First-principles data

crystal & symmetry & theory & ε(0) \\
\hline
KNaCa2Cl2Br4 & Amm2, #38 & DFT-PBEsol & 8.0 \\